{"formula": "homogeneous gas reaction in which TaI5 and Si2H6 swap ligands to yield TaHI4 and SiH3SiH2I", "xc": "ωB97X-D3(BJ)", "Ta-H distance (new bond in the first product) [Å]": 1.72, "Ta-H Mayer bond order (new bond in the first product)": 0.93, "Hirshfeld charge on the Ta in the first product [e]": 0.34, "Si-I distance (new bond in the second product) [Å]": 2.43, "Si-I Mayer bond order (new bond in the second product)": 1.12, "Hirshfeld charge on the Si at the reaction site in the second product [e]": 0.19}